First-principles data

Q: What does transition-state theory on r2SCAN+rVV10 give for the reaction MoCl5 → MoCl4* + Cl* at a full inhibitor layer of benzoic acid (bound by PhCOOH → C7H5O2* + ½ H2; 5.6 per nm²) on pristine (100) surface of TiN (1.78 nm² surface unit cell, gas-phase pressure of 10 Pa) (remark: not checked against measurements; a surface atom is drawn up, over an unknown barrier; each molecule is taken to wait as the bound ion; from a constrained structure, not a true saddle; the adsorbed precursor is ionized, so this holds only at about one per cell; with estimated vibrations)?
A: The Arrhenius Ea of the reaction from the adsorbed state at 400 °C is 5.83 eV, the log10 of the attempt frequency for reaction from the adsorbed state in s⁻¹ at 400 °C is 10.8 and the log10[k(400 °C)/s⁻¹] for the adsorbed precursor state reacting is -32.9.

Q: What does transition-state theory on rev-vdW-DF2//r2SCAN+rVV10 give for the reaction F* + MoCl5 → Cl* + MoFCl4 at a full inhibitor layer of aniline (bound by aniline → aniline*; 0.9 per nm²) on a-Al2O3 (F coverage: 7.2 nm⁻²) (1.11 nm² surface unit cell, gas-phase pressure of 10 Pa) (remark: not checked against measurements; from a constrained structure, not a true saddle; one patch of a glass that a learned potential made; the products lie above the transition state; the slab has a lower form; with estimated vibrations)?
A: The Arrhenius Ea of the reaction from the adsorbed state at 400 °C is 0.67 eV, the log10[k(400 °C)/s⁻¹] for the adsorbed precursor state reacting is 8.2 and the log10 of the reactive sticking probability at 400 °C is -5.1.

Task: estimate the transition-state theory on rev-vdW-DF2//r2SCAN+rVV10 result for the reaction HfCp(NMe2)3 → C11H22HfN3* + H* (by C-H scission; HfCp(NMe2)3 = (cyclopentadienyl)tris(dimethylamido)hafnium) at a full inhibitor layer of 1-octanethiol (bound by OctSH → C8H17S* + ½ H2; 5.7 per nm²), less one molecule per cell, on clean (0001) surface of ruthenium (1.57 nm² surface unit cell, gas-phase pressure of 10 Pa) (remark: not checked against measurements; from a constrained structure, not a true saddle; the inhibitors move aside, over an unknown barrier; the reference layer relaxed to a lower form; with estimated vibrations).
Answer: Arrhenius Ea of the reaction from the adsorbed state at 250 °C 3.98 eV, log10[k(250 °C)/s⁻¹] for the adsorbed precursor state reacting -30.0 and log10 of the reactive sticking probability at 250 °C -45.1

Task: estimate the transition-state theory on rev-vdW-DF2//r2SCAN+rVV10 result for the reaction [C6H5O]* + HfCl4 → Cl* + [C6H5O]HfCl3 at a full inhibitor layer of phenol (bound by phenol → C6H5O* + ½ H2; 4.7 per nm²) on clean (111) surface of copper (1.48 nm² surface unit cell, gas-phase pressure of 10 Pa) (remark: not checked against measurements; a lower path may exist; from a constrained structure, not a true saddle; the top may be a constrained point on the way into the layer; with estimated vibrations).
Answer: Arrhenius Ea of the reaction from the adsorbed state at 250 °C 1.11 eV, log10[k(250 °C)/s⁻¹] for the adsorbed precursor state reacting 2.4, common logarithm of the rate coefficient for the reverse process (per second) at 250 °C -4.0 and log10 of the reactive sticking probability at 250 °C -11.8

Task: estimate the transition-state theory on HSE06-D3(BJ)//r2SCAN+rVV10 result for the reaction Si-H* + Hf(NEtMe)4 → Si-Hf(NEtMe)3* + HNEtMe (Hf(NEtMe)4 = tetrakis(ethylmethylamido)hafnium) on Si(110) covered by a monolayer of hydrogen (one atom bound to each uppermost Si) (1.25 nm² surface unit cell, gas-phase pressure of 10 Pa) (remark: r2SCAN+rVV10 missed its lab check on sticking probabilities; a higher saddle may lie on the way; crowded by its periodic images).
Answer: Arrhenius Ea of the reaction from the adsorbed state at 250 °C 0.70 eV and log10[k(250 °C)/s⁻¹] for the adsorbed precursor state reacting 5.6

Task: estimate the transition-state theory on ωB97M-V//r2SCAN+rVV10 result for the reaction O-H* + RuCp2 → O-Ru(C5H5)* + CpH (RuCp2 = bis(cyclopentadienyl)ruthenium) on OH-terminated monoclinic HfO2(-111) (2.3 terminal and 2.3 bridging OH nm⁻²) (1.31 nm² surface unit cell, gas-phase pressure of 10 Pa) (remark: r2SCAN+rVV10 missed its lab check on sticking probabilities; the reference surface relaxed to a lower form).
Answer: Arrhenius Ea of the reaction from the adsorbed state at 250 °C 2.22 eV, log10[k(250 °C)/s⁻¹] for the adsorbed precursor state reacting -9.3, common logarithm of the rate coefficient for the reverse process (per second) at 250 °C 8.8 and log10 of the reactive sticking probability at 250 °C -18.0

Task: estimate the transition-state theory on HSE06-D3(BJ)//r2SCAN+rVV10 result for the reaction N-H* + Ru(EtCp)2 → N-Ru(EtCp)* + EtCpH (Ru(EtCp)2 = bis(ethylcyclopentadienyl)ruthenium) at a full inhibitor layer of phenol (bound by phenol → C6H5O* + H*; 1.7 per nm²), less one molecule per cell, on amorphous Si3N4 with 4.3 NH2 and 4.3 NH per 100 Å² of surface (1.16 nm² surface unit cell, gas-phase pressure of 10 Pa) (remark: not checked against measurements; an unconfirmed saddle; its edge-sharing tetrahedra may be unusually reactive; one patch of a glass that a learned potential made; the slab has a lower form; with estimated vibrations).
Answer: Arrhenius Ea of the reaction from the adsorbed state at 250 °C 2.49 eV, log10[k(250 °C)/s⁻¹] for the adsorbed precursor state reacting -11.0, common logarithm of the rate coefficient for the reverse process (per second) at 250 °C 9.1 and log10 of the reactive sticking probability at 250 °C -19.5

Q: What does transition-state theory on r2SCAN+rVV10 give for the reaction Co(C5H5)* + H2 → CoH* + CpH on amorphous SiO2 with 4.1 OH per nm², carrying the product of O-H* + CoCp2 → O-Co(C5H5)* + CpH (1.45 nm² cell, gas at 10 Pa) (remark: not checked against measurements; a spin crossing wasn't calculated; one patch of a glass that a learned potential made; the precursor's own reaction is doubtful; the slab has a lower form)?
A: The Arrhenius Ea of the reaction from the adsorbed state at 250 °C is 0.74 eV, the log10 of the attempt frequency for reaction from the adsorbed state in s⁻¹ at 250 °C is 12.1, the log10[k(250 °C)/s⁻¹] for the adsorbed precursor state reacting is 5.0, the common logarithm of the rate coefficient for the reverse process (per second) at 250 °C is 11.8 and the log₁₀ of the forward reaction rate per surface site (s⁻¹) at 250 °C, back reaction ignored is -1.7.